non-crystalline In–Ga–Zn oxide with [In]:[Ga]:[Zn] = 1:3:6, Ga atom (bonded to 4 O; 3.77 Å from the defect) at an O vacancy (charge 0; the missing O was bonded to 1 Ga and 2 Zn; nearest metals Zn at 1.6 Å, Ga at 1.6 Å, Zn at 2.2 Å, Zn at 2.6 Å and Ga at 3.3 Å)
functional: DFT-r2SCAN
remark: such values missed their lab check; a learned potential made the glass
nuclear quadrupole coupling constant C_Q of ⁷¹Ga: -19.5 MHz
asymmetry parameter η of the electric field gradient tensor: 0.89

reactant complex in the gas-phase reaction of MoOF$_{4}$ with SiH$_{3}$OH to give Mo(OSiH$_{3}$)(OH)F$_{4}$, singlet; second reactant: a molecular model of a lone silanol, in its smallest model; surface modeled: silica
functional: ωB97M-V//ωB97X-D3(BJ)
remark: not checked against measurements
relative enthalpy at 298 K (vs. separated reactants): -65.1 kJ/mol

gas-phase ion-pair formation e⁻ + PdCp(allyl) → Pd(allyl)⁺ + Cp⁻ + e⁻
functional: r2SCAN-D4//ωB97X-D3(BJ)
remark: not checked against measurements
E$_{th}$ (thermochemical, 0 K): 7.91 eV

In–P bond cleavage in In(OH)$_{2}$(H$_{2}$O)-PH$_{2}$ (a cluster model of InP) by HF in aqueous solution, 3 further explicit waters, etchant at 1 mol/L, a path on which the metal first binds the new group
functional: DLPNO-CCSD(T)/CBS//B3LYP-D4 plus ωB97M-V/SMD solvation
remark: this method missed its lab check; the change with temperature is unreliable; the metal has fewer neighbors than in many solids, so may react far more easily than its film; the metal may hold too few waters; ωB97M-V's barriers on metals are below measured ones
log10 of the per-bond transition state theory rate in s⁻¹ at 80 °C in 1 M etchant: 0.3

baddeleyite-type hafnium oxide, nitrogen interstitial, charge +2, spin 1/2, about C1 symmetry, nucleus: Hf with 7 O at 2.03 to 2.43 Å, 3.28 Å from the atom with the most spin
functional: DFT-HSE06
local spin population from Voronoi analysis: 0.007 electrons
p contribution to the site's PAW-sphere spin magnetisation: 0.001 electrons
atomic d spin population ρ$_{d}$ (PAW sphere): 0.005 electrons

cubic scandium oxide, hydrogen interstitial, charge +1, C1 symmetry, atom: the defect's H, with 1 O and 1 Sc as neighbours
functional: DFT-r2SCAN
Einstein frequency along the stiffest axis (all other atoms fixed): 2986 cm-1
Einstein wavenumber along the intermediate principal axis (all other atoms fixed): 1073 cm-1
ν̃_E (softest axis, all other atoms fixed): 854 cm-1

reaction AlH3(N(CH3)3)* → AlH3* + N(CH3)3* on Al/Ni-terminated NiAl(110) precovered with 2.4 acac per nm², 1.64 nm² cell, acac: acetylacetonate
functional: RPBE//rev-vdW-DF2
remark: the clean surface's cell may differ in width; the clean surface's value is doubtful
ΔE$_{a}$,app (covered − clean), with gas-phase reference states: 0.63 eV

B1-phase Ga$_{0.75}$Sc$_{0.25}$N with La occupying 8.33% of cation sites, stress-free, one quasi-random Ga32Sc12La4N48 cell
functional: r2SCAN+rVV10
unit-cell volume per cation site: 22.34 Å³

gas-phase reaction AlH2(OMe) → AlH3 + HCHO
functional: CCSD(T)//PBE0-D3(BJ)
remark: not checked against measurements
ΔH(298 K) of reaction: 221.8 kJ/mol

isolated Pd atom on defective free-standing ML 1T-PtSe$_{2}$ (one V_Se, upper Se sublayer), where it lands from below
functional: r2SCAN+rVV10
remark: this method missed its lab check
atom height above the monolayer mid-plane: -2.47 angstrom

uncovered Mo(110) compared with OH/NH-terminated β-Si$_{3}$N$_{4}$(0001) (6.0 and 6.0 per nm² respectively), initial uptake of MoCl5 after the inhibitor pyridine (100 Pa; a layer with a one-molecule gap in each cell wherever it stays), precursor at 10 Pa
functional: transition-state theory on optB88-vdW//r2SCAN+rVV10 (no better than guessing on published processes)
remark: r2SCAN+rVV10 missed its lab check on sticking probabilities; first steps on ideal surfaces, not a film's selectivity; the limits are for a further step that takes 1 s or no time; the slab has a lower form; this approach missed its lab check on selectivity; uptake on Mo(110) may be too high; uptake on hydroxylated Si3N4 may be too high
lower bound of log10 of the Mo(110)-to-hydroxylated-Si$_{3}$N$_{4}$ uptake-rate ratio at 250 °C: 0.0
lower bound of log10 of the Mo(110)-to-hydroxylated-Si$_{3}$N$_{4}$ uptake-rate ratio at 550 °C: 1.6
upper-bound estimate of the decadic logarithm of the uptake-rate ratio of Mo(110) to hydroxylated Si$_{3}$N$_{4}$ at 250 °C: 4.1
upper-bound estimate of the decadic logarithm of the uptake-rate ratio of Mo(110) to hydroxylated Si$_{3}$N$_{4}$ at 550 °C: 4.2

tantalum nitride (TaN) [No. 187], interstitial helium (He$_{\mathrm{i}}$) diffusion, in the slowest direction, within the (001) plane
functional: r2SCAN+rVV10 + harmonic transition-state theory on rescaled r2SCAN geometries and vibrations
remark: not checked against measurements; most of the impurity would be trapped at vacancies, so a measured diffusivity would be lower
log₁₀ D (D in m²/s) at 100 °C: -40.7
log₁₀ D (D in m²/s) at 400 °C: -24.9
log₁₀ D (D in m²/s) at 800 °C: -17.6
activation energy for diffusion from the Arrhenius slope at 400 °C: 2.62 eV
log10 D$_{0}$ (D$_{0}$ in m²/s, T = 400 °C): -5.3

aluminum (Al) [No. 225], freestanding 1.15 nm thick membrane with (111) surface orientation, made, 5 atomic layers, with 7.3 F atoms/nm² adsorbed in an ordered layer on the top face, 300 K, current along [1-21]
functional: PBEsol on rescaled r2SCAN geometries
remark: not checked against measurements
ballistic conductance normalised to width: 17.1 G₀/nm
area-specific ballistic conductance G$_{bal}$/A: 1.14 ×10¹⁵ S/m²
conductance per unit cross section relative to bulk in the ballistic limit: 0.763
σ/σ$_{bulk}$ in the constant relaxation time approximation with τ = τ$_{bulk}$: 0.559
ballistic conductance normalised by that of the bare film for the same transport direction: 0.809

anatase TiO$_{2}$(101), initially without adsorbates, modified by swapping 5.2 O per square nanometre for 2 Br apiece, 1.16 nm² cell
functional: r2SCAN+rVV10
remark: a rebuilt layer, which a real surface needn't reach
broken back-bond count per simulation cell: 18

zinc-blende indium arsenide [No. 216], oxygen interstitial
functional: DFT-HSE06
remark: a further charge may be stable; a lower state may be missing; this method missed its lab check
only thermodynamically stable charge state: 0.00 e

Si4O5N2 on Si(001), Si dangling bond (backed by three Si, a model of the Pb1 centre) near the interface, 1.0 Å into the Si from interface 2, total charge 0, reaction: Si-H + H2O → Si-OH + H2
functional: r2SCAN+rVV10 + transition-state theory with a kT/h prefactor
remark: one path at one site in one model; the bonds that change differ from those named; the products have a lower arrangement; not checked against measurements
log10(k$_{rev}$/s⁻¹) with zero-point energy correction at 125 °C: -4.9
log10(k$_{rev}$/s⁻¹) with zero-point energy correction at 400 °C: 2.6

gaseous CH3CF2, name: 1,1-difluoroethyl radical
functional: ωB97M-V//ωB97X-D3(BJ)
energy change of the cation on relaxation from the neutral geometry: -1.47 eV

gaseous Ru(CO)3(OH2), name: aquatricarbonylruthenium
functional: binary-encounter-Bethe (BEB) theory on Hartree-Fock orbitals with an ωB97M-V threshold
remark: not checked against measurements; Hartree-Fock's electronic state may differ from DFT's
maximum total ionisation cross section by electron impact: 16.3 Å²
electron energy at the ionization cross section maximum: 88 eV

surface reaction SiCl$_{2}$F$_{2}$_ads → SiClF$_{2}$_ads + Cl_ads on CoSi(100), Co/Si termination
functional: harmonic transition-state theory on RPBE//rev-vdW-DF2
remark: DFT didn't follow the whole path
common logarithm of the rate constant of the back reaction in s⁻¹ per site, at 300 °C and unit coverages: -0.5
log₁₀ of the surface reaction probability per collision from the gas phase at 300 °C: -11.6

Au2Bi [Fd-3m], r2SCAN structure
functional: r2SCAN + Boltzmann transport with a constant mean free path
remark: this method missed its lab check; the bands' parts of the mean Hall coefficient nearly cancel, so unequal scattering could change even its sign
ordinary R$_{H}$ (295 K, B → 0): 0.249 ×10⁻¹⁰ m³/C

ligand exchange reaction [Ni(H$_{2}$O)$_{6}$]²⁺ + C$_{3}$H$_{4}$N$_{2}$ → [Ni(C$_{3}$H$_{4}$N$_{2}$)(H$_{2}$O)$_{5}$]²⁺ + H$_{2}$O in water, ligand, in any protonation state: pyrazole
functional: ωB97M-V/C-PCM//B3LYP-D4 with no outer waters
remark: the same calculation in ωB97M-V/SMD missed its lab check
log stability constant (log₁₀ K) at 25 °C: 5.0

vacant O site in amorphous In–Ga oxide (In:Ga = 2:1)
functional: DFT-r2SCAN
remark: a learned potential made the glass; not checked against measurements
sample-to-sample σ of the long-range E$_{m}$ referenced to the deepest site, q = +2: 0.22 eV

cleavage of the Si–H bond in the Si(GeH$_{3}$)F$_{2}$–H cluster model of SiGe by OH⁻ in aqueous solution, 3 further explicit waters, etchant at 1 mol/L, associative path
functional: PBE0-D3(BJ)/SMD//B3LYP-D4
remark: this method missed its lab check
Gibbs free energy of association of the separated reactants into the reactant complex at 25 °C: 34.8 kJ/mol
Gibbs free energy of the first intermediate (adduct) relative to the separated reactants at 25 °C: -50.8 kJ/mol
Gibbs free energy of TS2 (Si–H bond cleavage) relative to the separated reactants at 25 °C: 16.2 kJ/mol
G(INT2) − G(separated reactants) at 25 °C (bond broken, new group on the center): 10.2 kJ/mol
ΔG(separated reactants → product complex) at 25 °C: -128.1 kJ/mol

surface reaction cyclo[CH(SiI$_{2}$)CHCHCHCH](ads) → Cp(ads) + SiI$_{2}$(ads) on δ-Ni$_{2}$Si(100) with Ni termination (b < a < c setting)
functional: harmonic transition-state theory on r2SCAN+rVV10//rev-vdW-DF2
remark: the same calculation in rev-vdW-DF2 missed its lab check on barriers; a bond is so stretched that an adsorbate may be little more than its pieces
common logarithm of the rate constant of the back reaction in s⁻¹ per site, at 300 °C and unit coverages: 0.0